rev-vdW-DF2 gives solid Zn(Et)2 (molecular crystal, space group I41md, 2 formula units per primitive cell) (remark: this method missed its lab check on differences between like compounds; probably too high, as the crystal has no thermal expansion or disorder) a solid-to-vapor entropy change at 1 bar and 298 K of 196 J/(mol K).
r²SCAN predicts that an O atom (neighbours Ga at 1.86 Å (which has 4 O), Zn at 1.97 Å (4 O), In at 2.19 Å (5 O), In at 2.35 Å (6 O); 3.06 Å from the defect) at an O vacancy holding one H (charge 0; as H on metal; the missing O was bonded to 2 In, 1 Ga and 1 Zn; nearest metals In at 2.0 Å, In at 2.0 Å, In at 2.6 Å, In at 3.3 Å and Ga at 3.5 Å) in amorphous InGaZnO_x (In/Ga/Zn molar ratio 5/1/3) (remark: not checked against measurements; a learned potential made the glass; the structure isn't a minimum in HSE06; it may ionize in a larger cell; this form is never the stable one in HSE06) has a ¹⁷O a_iso of -41.0 MHz, a ¹⁷O hyperfine coupling A_xx (smallest-magnitude principal value) of -33.4 MHz, an intermediate-magnitude ¹⁷O A-tensor principal component of -33.4 MHz and a principal ¹⁷O HFCC (largest in magnitude) of -56.3 MHz.
ωB97M-V//ωB97X-D3(BJ) gives the gas-phase dissociation Si(allyl)Cl3⁺ → Si(allyl)Cl2 + Cl⁺ (remark: not checked against measurements) a 0 K dissociation energy of 8.67 eV.
r²SCAN gives a C–C defect pair (C_N–C_N) in sinoite (Si2N2O) (charge +2, C1 symmetry, atom: one of the defect's two C, with 1 C and 3 Si as neighbours) (remark: the structure may be metastable in r2SCAN) a largest wavenumber from the one-atom partial Hessian (rest of the lattice frozen) of 981 cm⁻¹, a single-atom vibrational frequency along the axis of intermediate stiffness with all other atoms frozen of 731 cm⁻¹ and a lowest principal Einstein frequency of the atom with the rest of the lattice held fixed of 511 cm⁻¹.
HSE predicts that an In DB (neighbors: 2 P, 1 O) near the HfO2/InP(001) interface (In-terminated InP) (0.9 Å into the InP from interface 2, the lower cation-terminated (001) face of InP against HfO2, total charge 0, reaction: In• + H2 → In-H + H) (remark: one path at one site in one model; the dangling bond's spin starts on another atom; the released atom ends up bonded, not free; not checked against measurements) has a relative energy of the initial state (zero: separated neutral dangling bond and H2 gas molecule) of -0.03 eV, an apparent activation energy relative to the separated neutral dangling bond and gas-phase H2 of 1.83 eV, a FS energy referenced to the separated reactants, neutral dangling bond and gas-phase H2 of 1.21 eV and a reaction energy at infinite separation of reactants and products of 2.00 eV.
r²SCAN gives the Σ7 (111) twist grain boundary in diamond-cubic Ge (remark: may depend on the cell's size) a shortest distance between two germanium atoms of 2.38 angstrom.
r2SCAN+rVV10 gives hexafluoroacetylacetone (enol) adsorbed on bare RuO2(110) (molecular adsorption, coverage 0.85 nm⁻²) (remark: the slab's magnetism is unchecked; the slab's magnetism is probably much exaggerated; at best metastable, as a reacted form is lower in r2SCAN+rVV10) a maximum adsorption-induced C–O bond length change of 0.077 angstrom.
r2SCAN+rVV10 gives the ligand transfer F* + Al(CH3)3 → CH3* + AlF(CH3)2, which hands CH3 to a top Zr atom (originally bonded to 6 F) on (100)-oriented β-ZrF4 surface (1.54 nm² supercell) (remark: not checked against measurements) an E_ads of the reactant prior to reaction (more negative = stronger binding) of -1.41 eV, a net reaction energy including product desorption, relative to the separated reactants of 0.24 eV, a reaction energy from the separated reactants to the adsorbed products, before desorption of -1.71 eV and a reaction energy of the product desorption step of 1.96 eV.
r2SCAN+rVV10 gives NH2 adsorbed on bare NiSi(010), in the setting Pnma, whose b is the shortest axis (coverage 0.89 per nm², intact) (remark: the thin slab distorts; the surface is metastable, as it has a lower form) a shortest bond from adsorbate N to surface Si of 1.71 angstrom and a maximum adsorption-induced N–H bond length change of -0.019 angstrom.
rev-vdW-DF2//r2SCAN+rVV10 gives the etch step *OH + *OH → *O + H2O(g) (H2O forming from OH and a neighbouring OH; once the site has reacted with 2 HF) on clean tetragonal SrTiO3(001) with TiO2 as the outermost layer (1.21 nm² supercell) (remark: not checked against measurements) a reaction energy of the product desorption step of 0.41 eV.
transition-state theory on ωB97M-V//PBE0-D3(BJ) with Lindemann falloff gives the gas-phase reaction Al(CH3CH2CH2CH2)(CH3)2 → Al(C2H5)(CH3)2 + C2H4 (remark: this method missed its lab check on main-group rates) a log10 of the pressure-dependent rate constant in s⁻¹ at 300 °C and 100 Pa of N2 of -2.3.
r²SCAN gives an O interstitial defect in tetragonal Al3Nb (#139) (O at its preferred site, with 5 Al and 1 Nb in its coordination shell) a QTAIM atomic charge q(O) of -1.89 e and a Bader atomic volume of oxygen of 11.5 Å3.